{"compound": "Ca₆Sb₂AsP", "space_group": "#14", "system": "substitutional Fe on the Ca site, 4e Wyckoff site, (x, y, z) = (0.37, 0.05, 0.25)", "method": "r2SCAN+rVV10 with HSE06 band edges", "emission width at 300 K (electron capture at charge +1) [eV]": 0.30}
{"compound": "Ba₂MgMoO₆", "space_group": "#225", "system": "substitutional F on the O site", "method": "r2SCAN with HSE06 band edges", "remark": "further charges may be stable", "emission width at 300 K (hole capture at charge 0) [eV]": 0.64}
{"compound": "BaMg₃TiN₄", "space_group": "#8", "system": "substitutional Nb on the Ti site", "method": "r2SCAN with HSE06 band edges", "emission width at 300 K (hole capture at charge 0) [eV]": 0.49}
{"compound": "high-temperature GeSe₂", "system": "substitutional As on the Ge site, 4e Wyckoff site, (x, y, z) = (0.16, 0.5, 0.3)", "method": "DD-RSH-CAM", "emission width at 300 K (electron capture at charge +1) [eV]": 0.46}
{"compound": "ZnGa₂GeN₄", "space_group": "#121", "system": "vacant Ga site", "method": "r2SCAN with HSE06 band edges", "emission width at 300 K (hole capture at charge -1) [eV]": 0.35}
{"compound": "Na4CdU3N8", "space_group": "R-3m", "system": "In on Cd's site", "method": "r2SCAN with HSE06 band edges", "remark": "further charges may be stable", "emission width at 300 K (hole capture at charge 0) [eV]": 0.42}
{"compound": "hexagonal YInO₃", "space_group": "#185", "system": "vacant O site, 6c (0.31, 0, 0.1)", "method": "r2SCAN with HSE06 band edges", "remark": "further charges may be stable", "emission width at 300 K (hole capture at charge +1) [eV]": 0.60}
{"compound": "Li₅TaO₅", "space_group": "#12", "system": "vacant O site, Wyckoff site 4i, x = 0.16, y = 0, z = 0.82", "method": "r2SCAN with HSE06 band edges", "emission width at 300 K (hole capture at charge +1) [eV]": 0.74}
{"compound": "Na₄GeO₄", "space_group": "#2", "system": "substitutional Sb on the Ge site", "method": "r2SCAN with HSE06 band edges", "emission width at 300 K (hole capture at charge 0) [eV]": 0.83}
{"compound": "forsterite (Mg₂SiO₄)", "system": "vacant O site, on the 8d position, fractional coordinates 0.16, 0.53, 0.28", "method": "r2SCAN with HSE06 band edges", "remark": "further charges may be stable", "emission width at 300 K (electron capture at charge +1) [eV]": 0.81}
{"compound": "Ba2SrO3", "space_group": "Immm", "system": "N on O's site, site 2d at 0.5 0 0.5", "method": "r2SCAN with HSE06 band edges", "emission width at 300 K (hole capture at charge -1) [eV]": 0.51}
{"compound": "α-MoO₃", "system": "substitutional Sb on the Mo site", "method": "DFT-HSE06", "emission width at 300 K (hole capture at charge -1) [eV]": 0.71}
{"compound": "CaV₂O₆", "space_group": "#12", "system": "substitutional F on the O site, Wyckoff site 4i, x = 0.09, y = 0, z = 0.73", "method": "r2SCAN with HSE06 band edges", "remark": "further charges may be stable", "emission width at 300 K (hole capture at charge 0) [eV]": 0.64}
{"compound": "pyrite-type SnO₂", "system": "substitutional vanadium on the Sn site", "method": "r2SCAN with HSE06 band edges", "remark": "further charges may be stable", "emission width at 300 K (hole capture at charge 0) [eV]": 0.50}
{"compound": "ZnMo₂O₇", "space_group": "#4", "system": "substitutional Co on the Zn site", "method": "r2SCAN with HSE06 band edges", "emission width at 300 K (electron capture at charge +1) [eV]": 0.63}
{"compound": "BaNb₂O₆", "space_group": "#55", "system": "substitutional Co on the Nb site", "method": "r2SCAN with HSE06 band edges", "emission width at 300 K (electron capture at charge -1) [eV]": 0.59}
{"compound": "BiSnSbO₆", "space_group": "#149", "system": "vacant Bi site", "method": "r2SCAN with HSE06 band edges", "emission width at 300 K (electron capture at charge -2) [eV]": 0.68}
{"compound": "SrBe2N2", "space_group": "I4/mcm", "system": "Be vacancy", "method": "r2SCAN with HSE06 band edges", "emission width at 300 K (electron capture at charge 0) [eV]": 0.46}
{"compound": "CaSi(BO3)2", "space_group": "R-3", "system": "Al on Si's site", "method": "r2SCAN with HSE06 band edges", "emission width at 300 K (electron capture at charge 0) [eV]": 0.88}
{"compound": "BaSi₇N₁₀", "space_group": "#7", "system": "substitutional S on the N site, 2a (0.22, 0.16, 0.34)", "method": "r2SCAN with HSE06 band edges", "remark": "further charges may be stable", "emission width at 300 K (hole capture at charge 0) [eV]": 0.78}
{"compound": "CaIn₂F₈", "space_group": "#12", "system": "H interstitial", "method": "r2SCAN with HSE06 band edges", "emission width at 300 K (hole capture at charge 0) [eV]": 0.89}
{"compound": "CuIn₂PS₂", "space_group": "#119", "system": "substitutional N on the S site", "method": "r2SCAN with HSE06 band edges", "remark": "further charges may be stable", "emission width at 300 K (electron capture at charge 0) [eV]": 0.22}
{"compound": "CaAl₄S₇", "space_group": "#31", "system": "substitutional Si on the Al site, 4b site (0.12, 0.65, 0.22)", "method": "r2SCAN with HSE06 band edges", "emission width at 300 K (hole capture at charge -1) [eV]": 0.58}
{"compound": "Ga4AsP3", "space_group": "P-43m", "system": "As on Ga's site", "method": "r2SCAN with HSE06 band edges", "emission width at 300 K (hole capture at charge 0) [eV]": 0.22}